Computed values

With r2SCAN, we obtain for the Dy-Mg-Bi compound Dy$_4$MgBi$_5$ [R$\bar{3}$m] a mass per unit volume of 9.27 g/cm3 and a Fermi-level density of states of 0.307 per eV per atom.
With LAK, we obtain for Mg2ZnP2 [P3m1] a mass per unit volume of 3.16 g/cm3 and a formation energy ΔE$_{cp}$ relative to the most competing phases of 40 meV atom⁻¹.
With vdW-DF3-opt2, we obtain for F$_2$Mg$_4$O$_3$ [P$\bar{3}$m1] a mass per unit volume of 3.31 g/cm3 and a formation energy ΔE$_{cp}$ relative to the most competing phases of 49 meV atom⁻¹.
With r2SCAN, we obtain for the titanium nickel phosphide Ti$_2$NiP$_2$ [Cmc2$_1$] a mass per unit volume of 5.13 g/cm3, a formation energy ΔE$_{cp}$ relative to the most competing phases of 158 meV atom⁻¹, an energy of cohesion of 5.20 eV per atom and a Fermi-level density of states of 0.64 per eV per atom.
With r²SCAN+rVV10, we obtain for the potassium chromium telluride K$_2$CrTe$_2$ [C2/m] a mass per unit volume of 3.61 g/cm3, a formation energy ΔE$_{cp}$ relative to the most competing phases of 47 meV atom⁻¹, an energy of cohesion of 2.99 eV per atom and a Fermi-level density of states of 0.14 per eV per atom.
Calculations on PbFe4O2F10 [Amm2] with r²SCAN+U yield a mass per unit volume of 4.55 g/cm3 and a formation energy ΔE$_{cp}$ relative to the most competing phases of 57 meV atom⁻¹.
Calculations on the Mn-Ga compound Mn$_3$Ga [Pm$\bar{3}$m] with r2SCAN yield a mass per unit volume of 6.83 g/cm3, an energy of cohesion of 3.26 eV per atom and a Fermi-level density of states of 0.73 per eV per atom. Measurements on Mn3Ga (tetragonal, I4/mmm) find a density of 7184 kg/m³ (300 K, from X-ray cell).
Calculations on Ca$_2$Cl$_2$Po [R$\bar{3}$m] with rev-vdW-DF2 yield a mass per unit volume of 3.95 g/cm3 and a formation energy ΔE$_{cp}$ relative to the most competing phases of 56 meV atom⁻¹.
With r²SCAN+rVV10, we obtain for the K-Bi compound KBi [P2$_1$/c] a mass per unit volume of 5.15 g/cm3 and an energy of cohesion of 2.21 eV per atom.
With r²SCAN+U, we obtain for the rubidium nickel fluoride Rb$_3$Ni$_2$F$_8$ [Pmma] a mass per unit volume of 4.20 g/cm3 and a formation energy ΔE$_{cp}$ relative to the most competing phases of 19 meV atom⁻¹.
Calculations on the silver gold tin telluride AgAuSnTe$_3$ [Cc] with HSE06 yield a mass per unit volume of 6.71 g/cm3 and a formation energy ΔE$_{cp}$ relative to the most competing phases of 25 meV atom⁻¹.
Calculations on the Sc-Ga compound ScGa [Pm$\bar{3}$m] with r2SCAN yield a mass per unit volume of 5.11 g/cm3, a formation energy ΔE$_{cp}$ relative to the most competing phases of 52 meV atom⁻¹, an energy of cohesion of 4.07 eV per atom and a Fermi-level density of states of 0.39 per eV per atom.
With PBE, we obtain for the strontium ruthenium silicide SrRu$_2$Si$_2$ [I4/mmm] (spin-unpolarized) a mass per unit volume of 6.22 g/cm3, an energy of cohesion of 5.51 eV per atom and a Fermi-level density of states of 0.39 per eV per atom.
With r2SCAN, we obtain for the Pr-Pt-Hg compound PrPt$_3$Hg$_5$ [Amm2] a mass per unit volume of 14.93 g/cm3 and a Fermi-level density of states of 0.334 per eV per atom.
With r2SCAN, we obtain for the rhenium nickel phosphide ReNiP [Pnma] a mass per unit volume of 12.84 g/cm3, a formation energy ΔE$_{cp}$ relative to the most competing phases of 141 meV atom⁻¹, an energy of cohesion of 5.47 eV per atom and a Fermi-level density of states of 0.35 per eV per atom.
Calculations on LiCu2Al [Fm-3m] with r2SCAN yield a mass per unit volume of 5.39 g/cm3, a formation energy ΔE$_{cp}$ relative to the most competing phases of -12 meV atom⁻¹, an energy of cohesion of 3.45 eV per atom and a Fermi-level density of states of 0.27 per eV per atom.